GGA-PBE run on FeCoNi (I4mm), (100) surface, 3.7 Å film finished: near-Fermi-level density of states (DOS, window half-width ≈ 0.2 eV) = 1.183 states/eV per atom, spin polarization P close to the Fermi level = -73.82 %, maximum local spin moment = 2.908 μ_B
DFT-LDA run on Sb₂Te₃ (Pnma, No. 62) finished: CBM effective mass = 0.17 m_0